Calculated properties

| Formula | System | measured | Functional | Conduction band minimum below the vacuum level [eV] |
|---|---|---|---|---|
| zinc-blende AlAs | (110) surface plane, 12.2 Å thick | AlAs (F-43m): electron affinity = 3.5 eV (300 K) | PBEsol | 4.45 |
| LiSbSe2 | two-dimensional crystal | - | PBE | 4.33 |